Calculated properties

At the r2SCAN level, Pd₂₀Te₇ in R3̄ shows a bulk modulus of 124 GPa.

At the r2SCAN level, scandium monoxide in Pmmn shows a bulk modulus of 135 GPa.

According to r2SCAN, Ge2Te3 in C2/m has a bulk modulus of 7 GPa.

According to r2SCAN, TbNi6Ge4 in R-3m has a bulk modulus of 151 GPa.

According to r²SCAN+U, CuVO3 in P-1 has a bulk modulus of 39 GPa.

At the r2SCAN level, Fe₄Ir in I4/m shows a bulk modulus of 206 GPa.

At the r2SCAN level, Fe₅Ir₇ in I4̄m2 shows a bulk modulus of 260 GPa.

At the r2SCAN level, Sm₉Ga₄ in I4/m shows a bulk modulus of 51 GPa.